DFT results

Q: What does DFT-PBEsol give for InPt5Si in P4/mmm, No. 123?
A: The G is 77.5 GPa and the elastic modulus is 209 GPa.

Q: What does DFT-r2SCAN give for the (0 1 0) surface of Sn3Ti2O10 in P2_1, No. 4?
A: The E_surf is 1.28 J/m2.

Task: estimate the DFT-r2SCAN result for BeFe2 in I4/mcm, No. 140.
Answer: maximum atomic magnetic moment μ_max 2.67 μ_B, saturation magnetic polarisation J_s 1.87 T, absolute value of the spin polarization at E_F 34 % and energy by which FM order is favored over the best competing order 178 meV per magnetic atom

Task: estimate the PBEsol+DMFT at 600 K with a fixed double counting result for NbTa2C2 in C2/c, No. 15.
Answer: minimum of the magnetic-ion character at the VBM and at the CBM (DMFT, 0 if gapless or if the gap is set by a wide band) 0.00 %

Q: What does r2SCAN+rVV10 give for anti-Ruddlesden-Popper Ca4Sb2O in I4/mmm?
A: The formation energy is -1.88 eV atom⁻¹.

Task: estimate the r2SCAN+rVV10 result for FeNbB in P-62m, No. 189.
Answer: formation energy -0.53 eV atom⁻¹

Q: What does r2SCAN+rVV10 give for the (0 0 1) surface of AsCl3 in P2_12_12_1, No. 19?
A: The ionization potential is 7.59 eV.

Task: estimate the DFT-r2SCAN result for the (010) surface of Fe2NiB in Pnma.
Answer: E_vac − E_F 3.77 eV